At the PBEsol level, the band of the antisymmetric Si-O stretch of O bonded to two Si (one mode per cell) at the reacting site after the step O-H* + SiMe2(NMe2)2 → O-SiMe2(NMe2)* + HNMe2 on hydroxylated α-cristobalite SiO2(101) (single silanols, 4.9 OH/nm²) (1.6 nm² cell) (remark: not checked against measurements; the product may have lower forms) shows an IIR per cell (E ⊥ surface) of 240 km/mol. At the PBEsol level, the band of the torsion of SiH bonded to Si (mixed with the wag of H bonded to two Si; one mode per cell) at the reacting site after the step Si2H5* → SiH* + SiH4(g) (at two bonded surface atoms (Si-Si2H5 and Si-H)) on (110)-oriented silicon with hydrogen surface termination outside the reaction site (1.3 nm² cell) (remark: not checked against measurements; the product may have lower forms; less sure, as it couples to atoms that were held; rough, from few k-points) shows an in-plane infrared intensity Ix + Iy per cell of 51 km/mol. At the PBEsol level, the band of the antisymmetric Mo-Cl stretch of Cl bonded to Mo (mixed with the skeletal bend at Mo bonded to three Cl and two N; skeletal bend at Si bonded to four N; one mode per cell) at the reacting site after the step N-MoCl4* + NH3 → N-MoCl3(NH2)* + HCl (earlier: MoCl5 binds at N-H and loses Cl as HCl; one surface proton had also moved) on β-Si3N4(0001) surface terminated with 6.0 NH2 and 6.0 NH per nm² (1.5 nm² cell) (remark: not checked against measurements; the product may have lower forms; less sure, as it couples to atoms that were held) shows an IIR per cell (E ⊥ surface) of 0.4 km/mol. At the r2SCAN+rVV10 level, the band of the Al-N stretch of NH2 bonded to Al (mixed with the motion of the slab's own bonds; 2 modes per cell) at the reacting site before the step N-H* + Hf(NEtMe)4 → N-Hf(NEtMe)3* + HNEtMe on (NH2 + H)/AlN(10-10) at full coverage (one NH2 atop each surface Al, one H atop each surface N) (0.9 nm² cell) (remark: not checked against measurements) shows an IIR per cell (E ⊥ surface) of 1.9 km/mol. At the rev-vdW-DF2 level, the band of the Al-F stretch of F bonded to Al (the lower in wavenumber of 2 such; 9 modes per cell) on fluorinated α-Al2O3(1-102), with 8.2 terminal F and 8.2 bridging F per nm² (1.2 nm² cell) (remark: not checked against measurements) shows an IIR per cell (E ⊥ surface) of 0.0 km/mol. According to rev-vdW-DF2, the band of the symmetric C-H stretch of CH3 bonded to C (one mode per cell) at the reacting site after the step OH* + EtSH → SEt* + H2O on OH-covered monoclinic HfO2(-111) (2.3 terminal OH nm⁻², 2.3 bridging OH nm⁻²) (1.3 nm² cell) (remark: not checked against measurements; the product may have lower forms) has an IIR per cell (E ⊥ surface) of 1.3 km/mol.